{"compound": "ZnTiO3", "space_group": "Cmc21", "method": "rigid-ion Morse (force field)", "remark": "doubtful: it relaxed to a cell whose proportions differ from the given one's by over 8%", "lowest optical phonon at the zone centre (negative if imaginary) [cm⁻¹]": 65.05}
{"compound": "rhombohedral Cu3Pd3Pt", "space_group": "No. 148", "method": "EAM (force field)", "lowest optical phonon at the zone centre (negative if imaginary) [cm⁻¹]": 82.78}
{"compound": "monoclinic Cl2FRb", "space_group": "No. 8", "method": "DFT-PBEsol", "lowest optical phonon at the zone centre (negative if imaginary) [cm⁻¹]": 57.74}
{"compound": "monoclinic Pb3SeSn3Te5", "space_group": "No. 10", "method": "MACE-MPA-0 (machine-learned potential)", "lowest optical phonon at the zone centre (negative if imaginary) [cm⁻¹]": -57.92}
{"compound": "orthorhombic O4TiW", "space_group": "No. 26", "method": "DFT-PBEsol", "lowest optical phonon at the zone centre (negative if imaginary) [cm⁻¹]": 48.81}
{"compound": "V8Co", "space_group": "I4/mmm", "method": "MEAM (force field)", "lowest optical phonon at the zone centre (negative if imaginary) [cm⁻¹]": 114.6}
{"compound": "tetragonal CoPtZr4", "space_group": "No. 124", "method": "DFT-PBEsol", "lowest optical phonon at the zone centre (negative if imaginary) [cm⁻¹]": 79.17}
{"compound": "orthorhombic Al6Cu5Rh", "space_group": "No. 65", "method": "PET-OMat-S (machine-learned potential)", "lowest optical phonon at the zone centre (negative if imaginary) [cm⁻¹]": 23.36}
{"compound": "RuBiSb", "space_group": "P21/c", "method": "MACE-MPA-0 (machine-learned potential)", "lowest optical phonon at the zone centre (negative if imaginary) [cm⁻¹]": 51.96}
{"compound": "monoclinic Al3B5N5P3", "space_group": "No. 8", "method": "rVV10", "lowest optical phonon at the zone centre (negative if imaginary) [cm⁻¹]": 81.69}
{"compound": "trigonal MnNi9Pt2", "space_group": "No. 164", "method": "DFT-PBEsol", "lowest optical phonon at the zone centre (negative if imaginary) [cm⁻¹]": 89.22}
{"compound": "monoclinic PdPtZn4", "space_group": "No. 12", "method": "DFT-PBEsol", "lowest optical phonon at the zone centre (negative if imaginary) [cm⁻¹]": 71.80}
{"compound": "tetragonal Al5Ni2Ti", "space_group": "No. 139", "method": "MEAM (force field)", "remark": "doubtful: it relaxed to a cell whose proportions differ from the given one's by over 8%", "lowest optical phonon at the zone centre (negative if imaginary) [cm⁻¹]": 165.2}
{"compound": "tetragonal Al4CoNi2Pt", "space_group": "No. 99", "method": "DFT-PBEsol", "lowest optical phonon at the zone centre (negative if imaginary) [cm⁻¹]": 78.88}
{"compound": "tetragonal Pt5Ru", "space_group": "No. 123", "method": "SevenNet-l3i5 (machine-learned potential)", "lowest optical phonon at the zone centre (negative if imaginary) [cm⁻¹]": 40.95}
{"compound": "BaZn2AlSn", "space_group": "I4mm", "method": "DFT-PBEsol", "lowest optical phonon at the zone centre (negative if imaginary) [cm⁻¹]": 41.60}
{"compound": "rhombohedral In2O5Zn2", "space_group": "No. 160", "method": "MACE-MPA-0 (machine-learned potential)", "lowest optical phonon at the zone centre (negative if imaginary) [cm⁻¹]": 59.28}
{"compound": "rhombohedral Al2Cu5", "space_group": "No. 166", "method": "EAM (force field)", "lowest optical phonon at the zone centre (negative if imaginary) [cm⁻¹]": 55.00}
{"compound": "hexagonal Al3Mg2Rh", "space_group": "No. 194", "method": "PET-OMat-S (machine-learned potential)", "lowest optical phonon at the zone centre (negative if imaginary) [cm⁻¹]": 61.43}
{"compound": "trigonal CuIO6Sr", "space_group": "No. 149", "method": "DFT-PBEsol", "lowest optical phonon at the zone centre (negative if imaginary) [cm⁻¹]": 120.9}
{"compound": "Fe6Co", "space_group": "R-3", "method": "DFT-PBEsol", "lowest optical phonon at the zone centre (negative if imaginary) [cm⁻¹]": 176.8}
{"compound": "AuAgIn4", "space_group": "P4/mmm", "method": "DFT-PBEsol", "lowest optical phonon at the zone centre (negative if imaginary) [cm⁻¹]": 53.96}
{"compound": "monoclinic La4Pd2Sn5", "space_group": "No. 12", "method": "DFT-PBEsol", "lowest optical phonon at the zone centre (negative if imaginary) [cm⁻¹]": 61.54}
{"compound": "trigonal AuCuSn2", "space_group": "No. 164", "method": "DFT-PBEsol", "lowest optical phonon at the zone centre (negative if imaginary) [cm⁻¹]": 35.34}